crystal & space group & case & theory & volume [A^3/atom] \\
\hline
GeHf4S7Se3 & P3m1 & - & rev-vdW-DF2 & 22 \\
CaAu$_5$Si$_2$ & Immm & +1% uniaxial strain along [010] & PET-MAD-S 1.6 (machine-learned potential) & 19 \\